Calculated properties

[GGA-PBEsol] InB3P4 (P-4m2): elastic stiffness coefficient c33 = 257.0 GPa, elastic stiffness coefficient c44 = 92.27 GPa, isotropic Poisson ratio (VRH) = 0.239, estimated Vickers hardness (empirical correlation) = 12.42 GPa, longitudinal sound velocity vl (polycrystalline) = 7.800 km/s, S-wave velocity of the polycrystalline material = 4.569 km/s
[PET-OMAD-S (machine-learned potential)] B1 zirconium carbide, at 1.5 GPa: shear modulus (VRH average) = 141.5 GPa, Young's modulus (Voigt–Reuss–Hill average) = 352.1 GPa, elastic stiffness coefficient c11 = 499.7 GPa, elastic stiffness coefficient c12 = 93.99 GPa, elastic stiffness coefficient c44 = 110.8 GPa, isotropic Poisson ratio (VRH) = 0.244; vs expt.: ZrC (Fm-3m) at ambient pressure: shear modulus = 166 GPa (polycrystal, 298 K), C12 = 98.7 GPa (single crystal, 298 K, carbon-deficient, ZrC0.89 to ZrC0.94); ZrC (cubic, Fm-3m) at ambient pressure: C11 = 472 GPa (single crystal, 298 K); ZrC (face-centred cubic, Fm-3m) at ambient pressure: Young's modulus = 380 GPa (293 K), Poisson's ratio = 0.2; ZrC (rock salt, Fm-3m) at ambient pressure: C44 = 159.3 GPa (single crystal)